DFT results

According to DFT-HSE06, a substitutional Ag impurity in elemental silicon-I (ground-state configuration in each charge state) (remark: the spin is unsure) has a CTL (+1/0) referenced to the valence band edge, cell volume changed hydrostatically by -1.5% of 0.297 eV, a CTL (+1/0) referenced to the valence band edge, cell volume changed hydrostatically by +1.5% of 0.299 eV, an E<sub>v</sub>-referenced +1/0 charge-state transition energy at -2% biaxial strain in the (001) plane, most favourable orientation of 0.029 eV, an E<sub>v</sub>-referenced +1/0 charge-state transition energy at +2% biaxial strain in the (001) plane, most favourable orientation of 0.099 eV and an ε(+1/0) − E<sub>VBM</sub> for the lowest-energy orientation under [110] uniaxial stress at -1% strain of 0.289 eV.
According to DFT-HSE06, Si replacing Hf neighboring F replacing O in m-hafnium(IV) oxide (ground-state configuration in each charge state) (remark: the supercell may bias an open shell's anisotropy; its two charges lie on unlike sites or axes; not checked against measurements) has a CTL (0/-1) referenced to the valence band edge, cell volume changed hydrostatically by -1.5% of 4.878 eV and a (0/-1) charge transition level above the VBM at -1% strain under uniaxial stress along [100] of 4.827 eV.